Task: estimate the a mean-field microkinetic model on optB88-vdW//rev-vdW-DF2 (worse than guessing on published processes) result for iridium thermal ALD on the Ir(111) surface by alternating IrCl(CO)3 and O3 pulses (doses: 10 Pa for 2 s then 100 Pa for 10 s, with 5 s purges) (remark: this model missed its lab check; the model has no sink for the precursor's carbon, so any that stays limits growth; saturation is unsure, as dense layers rebuild the surface; unlimited, CVD-like growth from an endless supply of gas).
Answer: net areal density of Ir atoms added per cycle at 300 °C 41 atoms/nm²